- tetragonal Nb2MoSi2 (#127), chromium at the molybdenum position (Cr_Mo), substitution level 1/6: AM05 (remark: doubtful) total spin moment m_s of the cell 1.472 μB
- pyrochlore manganese pyroantimonate, fluorine at the oxygen position (F_O) (4-fold site), substitution level 1/28: r²SCAN+rVV10 (remark: not the ground state; doubtful: the moment doesn't fit the electron count, so bands are partly filled on this k-mesh) total spin moment m_s of the cell 40.09 μB, maximum local spin moment 4.444 μB
- manganese disulfide, iron at the manganese position (Fe_Mn) in a sheet, 8.33% Fe doping: DFT (LDA) (remark: doubtful: the moment doesn't fit the electron count, so bands are partly filled on this k-mesh) total spin moment m_s of the cell 29.22 μB, maximum local spin moment 2.584 μB
- trigonal FrCu3S2 (#164), neutral oxygen in an interstitial position (O_i), supercell of 36 atoms: DFT-PBEsol (remark: doubtful: the moment doesn't fit the electron count, so bands are partly filled on this k-mesh) total spin moment m_s of the cell 1.773 μB, maximum local spin moment 0.395 μB
- 2H-WTe2 (P63/mmc), Al substituting for W, 1 in 8: hybrid DFT (HSE06) (remark: doubtful) total spin moment m_s of the cell 0.000 μB, maximum local spin moment 0.000 μB
- cubic Mn2FeAl (#216), neutral missing aluminum atom (v_Al), supercell of 32 atoms: r²SCAN+rVV10 (remark: doubtful: a reported test of magnetic order or of stability may not show what is said of it) total spin moment m_s of the cell 72.06 μB, maximum local spin moment 3.807 μB
- MgCu2P2O8 (P1), neutral P interstitial, 26-atom cell: DFT (r2SCAN) (remark: doubtful: the moment doesn't fit the electron count, so bands are partly filled on this k-mesh) total spin moment m_s of the cell 1.582 μB, maximum local spin moment 0.519 μB
- chalcopyrite silver aluminium telluride, iron at the aluminum position (Fe_Al), 25% Fe doping: PBEsol+U total spin moment m_s of the cell 5.001 μB, maximum local spin moment 3.715 μB
- Y2Sc3GaN6 (C2/m), neutral Sc vacancy (site 1 of 2), 36-atom cell: DFT (r2SCAN) (remark: doubtful: the moment doesn't fit the electron count, so bands are partly filled on this k-mesh) total spin moment m_s of the cell 1.886 μB, maximum local spin moment 0.182 μB
- monoclinic ScBiS3 (#11), phosphorus at the sulfur position (P_S) (next to 3 Bi), substitution level 1/24: DFT-PBEsol (remark: doubtful) total spin moment m_s of the cell 0.446 μB, maximum local spin moment 0.095 μB
- In5Ga3Se7S (P1), Cd substituting for Ga (site 2 of 3), 1 in 6: HSE06+D3(BJ) (remark: doubtful) total spin moment m_s of the cell 0.500 μB, maximum local spin moment 0.069 μB
- orthorhombic BaGa4O7 (#31), lead at the gallium position (Pb_Ga) (site 2 of 2), substitution level 1/16: r²SCAN+rVV10 total spin moment m_s of the cell 1 μB, maximum local spin moment 0.303 μB
- orthorhombic HMnNiO3 (#36), neutral missing nickel atom (v_Ni), supercell of 24 atoms: DFT (r2SCAN) total spin moment m_s of the cell 2 μB, maximum local spin moment 3.284 μB
- zinc-blende BP, Cu-on-B substitution, x_Cu = 6.25%: DSH (remark: doubtful) total spin moment m_s of the cell 0.250 μB, maximum local spin moment 0.033 μB
- tetragonal Cs2US4 (#139), tantalum at the uranium position (Ta_U), substitution level 1/5: hybrid DFT (HSE06) (remark: doubtful) total spin moment m_s of the cell 1 μB
- tetragonal RbNaMg2P2 (#99), barium at the rubidium position (Ba_Rb), substitution level 1/8: DFT (LDA) (remark: doubtful) total spin moment m_s of the cell 0.000 μB, maximum local spin moment 0.000 μB
- monoclinic HfVO4 (#12), nitrogen at the oxygen position (N_O) (site 1 of 4), substitution level 1/24: DFT (r2SCAN) total spin moment m_s of the cell 5 μB, maximum local spin moment 0.794 μB
- YCrO4F (C2/m), N substituting for O (site 1 of 3), 1 in 16: DFT-PBEsol total spin moment m_s of the cell 1 μB, maximum local spin moment 0.461 μB
- triclinic CuFeCl3Br (#1), nickel at the iron position (Ni_Fe), substitution level 1/4: PBEsol+U total spin moment m_s of the cell 1.999 μB, maximum local spin moment 4.088 μB
- Sc4C3 (I-43d), Mn substituting for Sc, 1 in 16: DFT-PBEsol total spin moment m_s of the cell 1.927 μB, maximum local spin moment 1.193 μB
- tetragonal Ba2Ca2PBiO (#107), neutral missing barium atom (v_Ba) (14-fold site), supercell of 35 atoms: AM05 (remark: doubtful: the moment doesn't fit the electron count, so bands are partly filled on this k-mesh) total spin moment m_s of the cell 0.820 μB, maximum local spin moment 0.241 μB
- In2Ga2Al3P7 (R3m), neutral In vacancy (site 1 of 2), 42-atom cell: DFT-PBEsol (remark: doubtful: the moment doesn't fit the electron count, so bands are partly filled on this k-mesh) total spin moment m_s of the cell 0.778 μB, maximum local spin moment 0.220 μB
- ZrRuIrAl (F-43m), neutral Zr-on-Ru antisite, 32-atom cell: DFT-PBEsol (remark: doubtful: the moment doesn't fit the electron count, so bands are partly filled on this k-mesh) total spin moment m_s of the cell 2.261 μB, maximum local spin moment 0.800 μB
- monoclinic ZrGe2N4 (#9), vanadium at the zirconium position, substitution level 1/4: DFT-PBEsol total spin moment m_s of the cell 0.987 μB, maximum local spin moment 0.671 μB